Simulation summary

Calculations on CaHfNi2(110) surface (P4/mmm) (6.8 Å thick layer) with GGA-PBEsol yield a workfunction of 3.3 eV.
Calculations on the (100) surface of Ag2Zn2Sn (P4/mbm) (7.8 Å film) with GGA-PBEsol yield a workfunction of 4.4 eV.
Calculations on CoPt2Ni3(10-10) surface (P-3m1) (6.8 Å thick layer) with HSE yield a workfunction of 4.7 eV.
Calculations on Y3RuAu2(101) surface (P4/mmm) (9.9 Å thick layer) with vdW-DF2 yield a workfunction of 3.7 eV.
With HSE, we obtain for Ag2Zn3Ga2(100) surface (C2/m) (13.0 Å thick layer) a workfunction of 4.2 eV.
With GGA-PBEsol, we obtain for the (100) surface of MoCo3 (Pmmn) (8.0 Å film) a workfunction of 5.1 eV.
Calculations on ReSeTe(001) surface (F-43m) (10.2 Å thick layer) with r²SCAN yield a workfunction of 4.6 eV.
Calculations on TaGeSb(100) surface (P4/nmm) (9.3 Å thick layer) with HISS+SOC yield a workfunction of 4.5 eV.
Calculations on Bi2AsSe(10-10) surface (R-3m) (10.6 Å thick layer) with LDA yield a workfunction of 4.4 eV.
With BEEF-vdW, we obtain for the (100) surface of Mg5Ga4Al4 (I4/m) (7.7 Å film) a workfunction of 4.0 eV.
Calculations on Ni2AuAgSn4(010) surface (C2/m) (6.1 Å thick layer) with HSE yield a workfunction of 4.2 eV.
Calculations on a slab model of the (001) surface of Ni4S (around 10 Å in thickness) with r²SCAN yield a workfunction of 4.4 eV.
With HSEsol, we obtain for Sc2ZrCo3(110) surface (P4/mmm) (8.8 Å thick layer) a workfunction of 4.2 eV.
Calculations on SmMnSi(100) surface (P4/nmm) (5.9 Å thick layer) with GGA-PBEsol yield a workfunction of 3.0 eV.
Calculations on the (11-20) surface of CaNbB4 (P6/mmm) (9.3 Å film) with r2SCAN+D3(BJ) yield a workfunction of 3.5 eV.
Calculations on a two-dimensional crystal of VSe5 with TM yield a workfunction of 4.4 eV.